crystal  space group  theory  pressure coefficient dω/dp of the highest optical phonon [cm-1/GPa]  Gruneisen parameter of the highest phonon mode  minimum mode Grüneisen parameter γ_min (ω ≥ 50 cm-1)  bulk modulus of elasticity [GPa]
Ba₅(BO₃)₃(CN)  C222₁  r²SCAN  0.9  0.03  -0.06  66
SrCu4Sn2  I4/mcm  r²SCAN  4.8  1.84  0.2  84
MgRu2O6  P42/mnm  r²SCAN  5.3  1.38  -6.2  201
ordered AlSb₀.₂₅As₀.₇₅  P4̄3m  r²SCAN+rVV10  4.6  0.82  -1.4  71
Ta5Ga3  I4/mcm  r²SCAN  2.6  1.70  1.2  195
PbSnTe₂  R3̄m  r²SCAN+rVV10  3.3  1.40  1.4  46
TaNiTe₅  Cmcm  r²SCAN+rVV10  8.6  1.14  0.1  31
YZnSn2  P4/nmm  r²SCAN  4.9  1.76  1.3  65